Computed values

DFT (r2SCAN) predicts that a sheet of ReMoS4 (+1.6% uniaxial strain in its plane, at right angles to a shortest lattice vector) has an electronic density of states near the Fermi level (within about 0.2 eV) of 0.468 states/eV per atom.

DFT (PBE) predicts that monoclinic InAlO3 (indium aluminum oxide) (#8) (-0.75% [001] uniaxial strain) has a CBM effective mass of 0.26 m0.

GFN1-xTB (tight binding) gives an ultrathin sheet of S5 Te1 W3 a CBM effective mass of 0.90 m0.

GLLB-SC predicts that monoclinic Cl2 Se3 (#14) (remark: doubtful) has a CBM effective mass of 1.00 m0.

DFT (PBE) predicts that CsPbCl3 (I4/mcm) (on the lattice of CsPbBr3) has a mean nearest-neighbour (NN) spacing of 3.180 angstrom and a ⟨dNN⟩ (Cl site, 2-fold coordination) of 2.998 angstrom.

revPBE predicts that trigonal TiO2 (titanium oxide) (#154) has an energy relative to the P6222 phase of 0.00 meV/atom.

DFT (PBEsol) predicts that tetragonal SrAl2SnO6 (strontium aluminum tin oxide) (#121) has a mh* (harmonic average over directions) of 1.149 m0.

SevenNet-l3i5 (machine-learned potential) predicts that monoclinic C1 Hf1 N1 Zr1 (#10) (P2/m-ordered, unlike-pair fraction 67%) has a volume per atom of 12 Å3/atom.

DFT (PBEsol) gives tetragonal ZnFeO2 (zinc iron oxide) (#123) a volume per atom of 10 Å3/atom.

DFT (r2SCAN) predicts that NaNiO2 (Cmcm) (spins ferromagnetic) (remark: doubtful: the average over energy may be far from the value at the Fermi level itself, and can even change the other way) has an electronic density of states near the Fermi level (within about 0.4 eV) of 0.156 states/eV per atom.

DFT (PBEsol) gives rhombohedral Ta2CoNiSi2 (tantalum cobalt nickel silicide) (#160) (sheared by +3.38% between the [11-20] and [1-100] axes) a mean nearest-neighbour (NN) spacing of 2.392 angstrom, a shortest bond length from Ta to its first coordination sphere of 2.394 angstrom and a distance from Ta to its farthest first-shell neighbor of 2.444 angstrom.

LDA (VWN) predicts that rhombohedral ordered Mg0.5Zn0.5O (#166) has a theoretical band gap of 2.6 eV. Experiment gives Mg0.5Zn0.5O (alloy) a band gap of 4.5 eV (film, metastable solid solution).

CHGNet 0.3.0 (machine-learned potential) gives monoclinic ordered Ba0.25Sr0.75SiN2 (#8) (under biaxial strain of +3% in the (001) plane, other dimensions fixed) an E_strain of 14.01 meV/atom and a half-trace of the in-plane stress tensor (compression negative) of 4.810 GPa.

DFT (PBE) predicts that cubic Sb2 Te3 Y4 (#215) (under 4 GPa pressure) has a volume per atom of 36 Å3/atom.

DFT (r2SCAN) predicts that hexagonal Cs2KCo2F9 (cesium potassium cobalt fluoride) (#194) has a total magnetic moment per atom of 0.6 Bohr magnetons per atom.

PET-MAD-S 1.6 (machine-learned potential) predicts that Re2N3F3 (C2) (-0.75% uniaxial strain along [001]) has a volume per atom of 13 Å3/atom.

DFT (PBEsol) gives La2CuP2Se (P-6m2) a volume per atom of 29 Å3/atom.

HSE06@PBE gives orthorhombic Cd1 In2 Se2 Te2 (#39) a theoretical band gap of 1.2 eV.

DFT (PBE) predicts that rock-salt SiC (#225) has a density ρ of 3.960 g/cm3, a mean nearest-neighbour (NN) spacing of 2.033 angstrom, a unit-cell parameter a of 4.067 angstrom and a minimum nearest-neighbour distance for Si of 2.033 angstrom. In the lab, SiC (α (mainly 6H), P63mc) shows a density of 3216 kg/m³ (ceramic, hot-pressed, Al-based sintering aid).

DFT (r2SCAN) predicts that orthorhombic Ga2 S2 Se1 (#44) (ε_biax = +1.2% in the (100) plane) has a theoretical band gap of 0.8 eV.

DFT (PBE) gives Sr2NbZrO6 (P4/mmm) (remark: without LO-TO splitting) a highest-frequency Γ mode without LO–TO splitting of 688 cm⁻¹.

RPBE predicts that orthorhombic Au-Cd-In compound AuCdIn8 (#21) has a volume per atom of 29 Å3/atom.

GFN1-xTB (tight binding) gives trigonal ordered WSe1.75Te0.25 (#156) (ε_biax = +3% in the (0001) plane) a theoretical minimum direct band gap of 1.422 eV.

PBE+SOC predicts that B2 RhAl has a volume per atom of 14 Å3/atom.